amorphous 2:2:1 indium-gallium-zinc oxide, In atom (bonded to 6 O; 2.81 Å from the defect) at interstitial H (charge +1; as a hydroxyl; nearest metals Ga at 2.5 Å, Zn at 2.6 Å, In at 2.8 Å, In at 2.8 Å and In at 3.0 Å) / LAK on r²SCAN geometries (remark: such values missed their lab check, which had only other elements; a learned potential made the glass) / ¹¹⁵In NQCC (C_Q): -268 MHz
monoclinic ZrO2 in P21/c, Cl on O's site, charge 0, spin 1/2, on the O site with 3 Zr at a mean 2.09 Å, about C1 symmetry, nucleus: Zr with 7 O at 2.06 to 2.28 Å, 3.12 Å from the atom with the most spin / r²SCAN on HSE06 geometries (remark: not checked against measurements) / ⁹¹Zr quadrupole coupling constant CQ: -8.36 MHz
amorphous 1:1:2 indium-gallium-zinc oxide, Zn atom (bonded to 5 O at 2.00 to 2.27 Å), no defects, quench #4 / LAK on r²SCAN geometries (remark: such values missed their lab check; a learned potential made the glass) / ⁶⁷Zn C_Q: -13.2 MHz
H at the Σ3 (111)[1-10] symmetric tilt grain boundary in fcc Rh, one solute atom per 0.75 nm² / RPBE (remark: the same calculation in r2SCAN missed its lab check) / minimum segregation energy over all sites, relative to an interstitial site in bulk Rh (negative if bound): 0.01 eV
polar orthorhombic (Pca21) Hf0.5Zr0.5O2 with Ce on 6.25% of the cation sites, (001) film at -1% biaxial strain, one quasi-random Hf15Zr15Ce2O64 cell, uniform polarization reversal with the polar and spacer layers swapping roles / r²SCAN+rVV10 (remark: not checked against measurements) / polarisation switching barrier: 52.4 meV per formula unit / ΔE between final and initial polarization states, E_final − E_initial, with dopants kept on their original sites: -0.4 meV per formula unit / ½ΔP on switching, c-axis component: 54.4 μC/cm2
amorphous SiO_x (x = 1.75) in a supercell of composition Si40O70, one H2O molecule, at one supercell's bottleneck, ringed by 11 Si and 9 O atoms and centred 2.03 Å from the nearest atom of the empty host, with a closest H–O contact of 1.68 Å / r²SCAN on r²SCAN+rVV10 geometries (remark: not checked against measurements; the glass is a bond-switching model) / bottleneck energy of the easiest permeation path through the glass, relative to the permeant in vacuum: 0.48 eV / activation energy for diffusion, from the most stable site to the top of the easiest path through the glass: 0.80 eV
rutile cell of 8 TiO2 formula units in which cerium replaces 3 of the titanium atoms, stress-free C2 structure, single quasirandom configuration, undistorted rutile axes chosen so that a ≤ b / PBEsol on r²SCAN+rVV10 geometries (remark: not checked against measurements) / site-averaged aa component of the Ti Born effective charge tensor: 5.13 e / mean Born charge of titanium in the b direction: 5.13 e / avg. Ti Born effective charge (BEC, cc component): 6.89 e / site-averaged aa component of the Ce Born effective charge tensor: 5.44 e / mean Born charge of cerium in the b direction: 5.44 e / avg. Ce Born effective charge (BEC, cc component): 6.75 e
the reactant complex of the gas-phase protolysis MoO2Cl2 + N2H4 → MoO2(NH2NH)Cl + HCl, singlet / ωB97X-D3(BJ) / ΔS with respect to the free reactants at 298 K and 1 bar: -166.2 J/(mol K) / Hirshfeld group charge Q of the atoms originating from the first reactant: -0.28 e
N_O in amorphous In-Ga oxide (In:Ga = 1:2), at an O site originally bonded to Ga at 1.79 Å, Ga at 1.83 Å / DD-PBE0 (remark: a learned potential made the glass; not checked against measurements, and a related check on crystals missed; one site in one model) / transition level (-/+) below Ec: 1.32 eV / transition level (-/+) above Ev: 2.75 eV
HF2⁻-induced splitting of Ge(SiH3)(OH)2-SiH3 (SiGe model cluster) at its Ge–Si bond under aqueous conditions, 3 additional explicit H₂O, etchant at 1 mol L⁻¹, associative reaction path / ωB97M-V/C-PCM//B3LYP-D4 (remark: this method missed its lab check; the change with temperature is unreliable; ωB97M-V's barriers for Ge and SiGe are far above those from measured etch rates) / base-10 logarithm of the per-bond Eyring rate in s⁻¹ at 80 °C and an etchant concentration of 1 mol L⁻¹: -7.7
amorphous 10:1:1 indium-gallium-zinc oxide, In atom (with a share of the trapped electrons; neighbours O at 2.12, 2.19, 2.20, 2.23 and 2.29 Å; nearest metal Zn at 3.06 Å; 2.15 Å from the defect) at an O vacancy (charge 0; the missing O was bonded to 2 In and 1 Ga; nearest metals Ga at 1.8 Å, In at 2.1 Å, In at 2.6 Å, In at 3.1 Å and In at 3.2 Å) / HSE06 ΔSCF on r²SCAN geometries (remark: not checked against measurements; a learned potential made the glass; it may ionize in a larger cell) / In 3d chemical shift in binding energy, referenced to the average of all In sites in the defect-free film: -0.47 eV
InGaZnO4 in the amorphous phase, O atom (bonded to 1 In, 1 Ga and 1 Zn; to 1 In, 1 Ga and 2 Zn without the defect; 3.20 Å from the defect) at interstitial H (charge -1; as a hydroxyl; nearest metals Ga at 2.5 Å, Ga at 2.5 Å, Zn at 2.6 Å, Zn at 3.0 Å and In at 3.3 Å) / HSE06 on r²SCAN geometries (remark: such values missed their lab check; a learned potential made the glass; it may ionize in a larger cell; metals trap two of the electrons, and in HSE06 such forms are almost never as stable as charge +1; includes a lasting rearrangement of the glass) / oxygen-17 quadrupolar coupling C_Q: 5.12 MHz
H loss from BHN(C(CH3)(NCH3))(CH3)* to give BN(C(CH3)(NCH3))(CH3)* + H* on the Ru(0001) facet / harmonic transition-state theory on r²SCAN+rVV10//rev-vdW-DF2 (remark: the same calculation in rev-vdW-DF2 missed its lab check on barriers) / log10 of the forward rate constant in s⁻¹ at 200 °C: 11.7 / log10 of the forward rate constant in s⁻¹ at 300 °C: 12.1 / log10 of the forward rate constant in s⁻¹ at 400 °C: 12.3 / log10 of the reverse reaction rate per site in s⁻¹ at unit coverages and 300 °C: 10.0
transition state for the gas-phase silylation reaction SnCl4 + SiH4 → Sn(SiH3)Cl3 + HCl, S = 0 pathway / ωB97X-D3(BJ) / absolute frequency of the imaginary mode: 1270 cm-1 / internuclear distance R(Sn–H) of the additional bond between the two reactant fragments: 1.98 Å / Mayer bond index of the additional Sn–H bond joining the two reactants: 0.20 / Hirshfeld group charge Q of the atoms originating from the first reactant: -0.16 e
an extra Sn atom in amorphous SiOₓ with x = 1.5, charge +1, Fermi level at mid-gap, mean over cells' lowest sites / r²SCAN+rVV10 on r²SCAN geometries (remark: not checked against measurements; the glass is a bond-switching model) / insertion energy relative to bulk Sn: 2.55 eV / E_sol (ref. free Sn atom): -0.84 eV
bare wurtzite ZnO(10-10), Mo atom (in ClMoO2; bonded to 2 O and Cl, and to 2 O of the surface) of the adsorbed product of the step MoO2Cl2 → MoO2Cl* + Cl*, coverage 0.75 per nm² / HSE06 ΔSCF on r²SCAN+rVV10 geometries (remark: its lab check passed, but had no case like this; its calibration, in a metal, may not carry over; the product may have lower forms; less sure, as electrons probably drifted into a level that the hole pulls down; functionals disagree widely; less sure for a transition metal in a compound) / binding energy Eb of the molybdenum 3d5/2 level with respect to the vacuum level of the surface without adsorbates (calibrated to one measured line): 238.52 eV
the aqueous reaction H2O + GeF3(GeH3) → GeH4 + GeF3(OH), undissociated molecules at 1 mol/L in pure water, no explicit solvent / r²SCAN-D4/SMD//B3LYP-D4 (remark: checked against only a few measurements) / reaction Gibbs energy ΔrG at 25 °C: 23.6 kJ/mol
a Si vacancy near the interface of Si4O5N2 on Si(001), 5.0 Å into the Si from interface 2, at a site bonded to 4 Si / HSE06 (remark: one site in one model; one charge is only metastable; a nearby site is lower; a lower state of another sort isn't counted; this method missed its lab check; includes rebonding) / mass-weighted displacement ΔQ between charge states +2 and 0: 11.0 amu^½ Å
4H-SiC (P63mc) with Sb on 6.25% of the Si sites (3.0×10²¹ cm⁻³), periodic array of neutral dopants, site beside 4 C (quasi-cubic), at the undoped r2SCAN lattice, site symmetry 3m, no spin-orbit coupling / LAK on r²SCAN geometries (remark: not checked against measurements; another form is close in energy, and other methods may prefer it; the Fermi level is uncertain) / Fermi energy measured from the bottom of the conduction band: 0.527 eV
amorphous 3:2:1 indium-gallium-zinc oxide, O atom (bonded to 1 In and 2 Ga at 1.83 to 2.12 Å), no defects, quench #1 / HSE06 on r²SCAN geometries (remark: such values missed their lab check; a learned potential made the glass) / oxygen-17 quadrupolar coupling C_Q: 3.56 MHz
first intermediate in the aqueous cleavage of the Si-Si bond of Si(OH)3-SiH3 (a cluster model of silicon) by water, 2 further explicit waters, in pure water, associative path; at this point: adduct / B3LYP-D4/C-PCM / r(Si–Si_leaving): 2.368 Å
a 4-atom Sb cluster on monolayer WSe2, unreacted with the surface / r²SCAN+rVV10 in VASP (remark: this method missed its lab check) / energy of the heaped or upright form less the flat-lying form: -1.63 eV
single Cr atom on suspended h-BN monolayer with a tetravacancy centred on one N whose 6 edge atoms are substituted by O / RPBE on r²SCAN+rVV10 geometries (remark: the same calculation in r2SCAN+rVV10 missed its lab check) / Eb at the lowest-energy site, relative to the free atom (positive = bound): -0.12 eV / penetration transition-state energy vs. free atom: 0.92 eV / energy at the most stable site relative to an adatom on the pristine sheet: -0.01 eV / transition-state energy for passing through the sheet, relative to an adatom on the pristine sheet: 0.79 eV
fragmentation of gaseous SiF(OSiH3)⁺ to Si(OSiH3)⁺ and a neutral F atom / ωB97M-V//ωB97X-D3(BJ) (remark: not checked against measurements) / reaction energy for dissociation at 0 K: 3.13 eV